Simulation summary

formula & space group & case & functional & remark & formation energy [eV] \\
\hline
SrCa₃Zn & Cm, monoclinic & neutral native Sr interstitial, 30-atom cell, from the pure elements & DFT-PBEsol & - & 0.94 \\
Al₂AsBi & I4̄2d, tetragonal & neutral antisite As on the Al sublattice, 32-atom cell, from the pure elements & DFT (r2SCAN) & - & 1.81 \\
Cd₃Hg₄ZnS₈ & Pm, monoclinic & neutral S vacancy defect (site 4 of 8), 32-atom cell, from the pure elements & PET-OMAD-S (machine-learned potential) & - & 1.60 \\
HfPtNiZn & F4̄3m, cubic & neutral Pt vacancy defect, 32-atom cell, from the pure elements & DFT (r2SCAN) & - & 2.21 \\
Hf4ZrC2N3 & I4mm & neutral C-on-N antisite (site 3 of 3), 50-atom cell, from the pure elements & DFT-PBEsol & - & 1.52 \\
Ga₃Al₅P₈ & Amm2, orthorhombic & neutral native P interstitial, 32-atom cell, from the pure elements & r²SCAN+D3(BJ)-ATM & - & 3.72 \\
TiNbGa6 & P4/mmm & neutral Nb vacancy, 32-atom cell, from the pure elements & AM05 & doubtful: it includes the strain energy of another functional's geometry & 1.84 \\
Ca₂Cu₃NiAs₄ & P4̄m2, tetragonal & neutral antisite Cu on the Ca sublattice, 30-atom cell, from the pure elements & r²SCAN+SOC & doubtful: it includes the strain energy of another functional's geometry & 3.80 \\
RuIn₂ & P4/mmm, tetragonal & neutral antisite Ru on the In sublattice, 24-atom cell, In-rich & DFT (r2SCAN) & - & 2.67 \\
SrCa2In2Ge & Cmcm & neutral Ge vacancy, 36-atom cell, from the pure elements & hybrid DFT (HSE06) & doubtful: it includes the strain energy of another functional's geometry & 1.85 \\
TaRu2Pt & P4/mmm & neutral Ta-on-Pt antisite, 32-atom cell, from the pure elements & DFT (r2SCAN) & - & 1.60 \\
gunningite (H₂ZnSO₅) & - & neutral antisite Zn on the S sublattice, 36-atom cell, from the pure elements & r²SCAN+rVV10 & - & 9.26 \\
Au₂Cu₃InSn₆ & R3̄, rhombohedral & neutral Cu vacancy defect (next to 1 Au, 1 In and 6 Sn), 24-atom cell, from the pure elements & r²SCAN+SOC & doubtful: it includes the strain energy of another functional's geometry & 0.11 \\
CaY2Te3 & P-3m1 & neutral Y interstitial, 24-atom cell, from the pure elements & PBEsol+SOC & - & 4.10 \\
X2-Sc₂SiO₅ & - & neutral interstitial He, 32-atom cell, from the pure elements & DFT (r2SCAN) & - & 0.72 \\
K₅CoSeO₂ & P4/mmm, tetragonal & neutral Co vacancy defect, 36-atom cell, from the pure elements & r²SCAN+rVV10 & - & 2.49 \\
Hf₃Ni₄Si₂ & P31m, trigonal & neutral Hf vacancy defect, 27-atom cell, from the pure elements & DFT (r2SCAN) & - & 3.71 \\
Cd2OTe & I-42d & neutral Cd vacancy, 32-atom cell, from the pure elements & MACE-MPA-0 (machine-learned potential) & - & 1.68 \\
Mg₃AlB₈ & P6/mmm, hexagonal & neutral interstitial H, 48-atom cell, from the pure elements & SOGGA & - & 0.64 \\
InAl₃P₂As₂ & Amm2, orthorhombic & neutral As vacancy defect (next to 4 Al), 32-atom cell, from the pure elements & rVV10 & doubtful: it includes the strain energy of another functional's geometry & 3.97 \\
AgNiSO₄F & P1̄, triclinic & neutral O vacancy defect (site 2 of 4), 32-atom cell, from the pure elements & r²SCAN+rVV10 & - & 2.86 \\
Sr₂AgZn & P4/mmm, tetragonal & neutral Zn vacancy defect, 32-atom cell, from the pure elements & MACE-MPA-0 (machine-learned potential) & - & 0.55 \\
MnFeAl₂ & I4̄m2, tetragonal & neutral Al vacancy defect (site 1 of 2), 36-atom cell, from the pure elements & r²SCAN+rVV10 & doubtful: it includes the strain energy of another functional's geometry & 2.09 \\
Sn₃Ge₂ & C2, monoclinic & neutral Sn vacancy defect (site 6 of 6), 30-atom cell, Ge-rich & hybrid DFT (HSE06) & doubtful: it includes the strain energy of another functional's geometry & 2.64 \\